Simulation summary

According to HSE06, hemimorphite (Zn4Si2O7(OH)2·H2O) has a calculated least direct gap of 5.46 eV.
At the LDA level, TiN on nitride planes Al·Al·Al·Al·Al·Al·Al·Al·Al on GaN at +0% strain, In in channel plane 6 (remark: planes in order from the GaN) shows a sheet density of 17.7 10¹²/cm², a mean barrier height of 1.97 eV, a least buckling of a nitride plane of 0.55 Å, a depth of the electron gas of 11.5 Å and a subband splitting of 0.698 eV.
According to HSE (33% exact exchange), GaN, doped with 10^15 cm⁻³ Mg, grown at 600 °C with anion share 1 and 10^0 bar of hydrogen, annealed at 600 °C (remark: hydrogen from H2 or its compound with the anion, whichever gives it the lower chemical potential) has an acceptor level of 0.461 eV.
According to r²SCAN, MgAu8 (space group P-62m, no. 189) has a calculated band gap of 0.00 eV.